tetragonal NdNi9Si2 (I4_1/amd, No. 141)
functional: r2SCAN
mean Bader atomic volume of neodymium: 17.3 Å3
mean Bader atomic volume of nickel: 11.8 Å3
mean Bader atomic volume of silicon: 10.9 Å3

La2MgRh2 (Immm)
functional: r2SCAN
mean Bader atomic volume of lanthanum: 23.5 Å3
mean Bader atomic volume of magnesium: 8.6 Å3
mean Bader atomic volume of rhodium: 30.0 Å3

orthorhombic TiNbPt2 (Cmmm, No. 65)
functional: r2SCAN
mean Bader atomic volume of titanium: 9.9 Å3
mean Bader atomic volume of niobium: 13.3 Å3
mean Bader atomic volume of platinum: 19.9 Å3

Sr2Ni2ZrS5 (C2/m)
functional: r2SCAN
mean Bader atomic volume of strontium: 18.0 Å3
mean Bader atomic volume of nickel: 12.3 Å3
mean Bader atomic volume of zirconium: 12.8 Å3
mean Bader atomic volume of sulfur: 25.3 Å3

monoclinic La2CeN3 (C2/c, No. 15)
functional: r2SCAN
mean Bader atomic volume of lanthanum: 20.0 Å3
mean Bader atomic volume of cerium: 18.2 Å3
mean Bader atomic volume of nitrogen: 16.2 Å3

triclinic Na2SiO2(OH)2·4H2O (P-1, No. 2)
functional: r2SCAN+rVV10
mean Bader atomic volume of sodium: 8.9 Å3
mean Bader atomic volume of hydrogen: 1.6 Å3
mean Bader atomic volume of silicon: 2.9 Å3
mean Bader atomic volume of oxygen: 19.0 Å3

C10H12I4N2Pb (P21/c)
functional: r2SCAN+rVV10
mean Bader atomic volume of nitrogen: 12.7 Å3
mean Bader atomic volume of hydrogen: 5.0 Å3
mean Bader atomic volume of lead: 26.7 Å3
mean Bader atomic volume of carbon: 11.1 Å3
mean Bader atomic volume of iodine: 51.3 Å3

rhombohedral LiSr3OsO6 (R-3c, No. 167)
functional: r2SCAN
mean Bader atomic volume of lithium: 3.5 Å3
mean Bader atomic volume of strontium: 16.3 Å3
mean Bader atomic volume of osmium: 10.5 Å3
mean Bader atomic volume of oxygen: 14.6 Å3

orthorhombic Fe2Pt3 (Fdd2, No. 43)
functional: r2SCAN
mean Bader atomic volume of iron: 9.9 Å3
mean Bader atomic volume of platinum: 17.5 Å3

apatite-type Ba5Mn3O12F
functional: r2SCAN+U
mean Bader atomic volume of barium: 24.5 Å3
mean Bader atomic volume of manganese: 7.8 Å3
mean Bader atomic volume of oxygen: 16.7 Å3
mean Bader atomic volume of fluorine: 19.4 Å3

triclinic CuFeBr2Cl2 (P1, No. 1)
functional: r2SCAN+U+rVV10
mean Bader atomic volume of copper: 14.5 Å3
mean Bader atomic volume of iron: 12.1 Å3
mean Bader atomic volume of bromine: 34.1 Å3
mean Bader atomic volume of chlorine: 29.7 Å3

trigonal Fe2Ni7 (P-31m, No. 162)
functional: r2SCAN
mean Bader atomic volume of iron: 10.3 Å3
mean Bader atomic volume of nickel: 11.0 Å3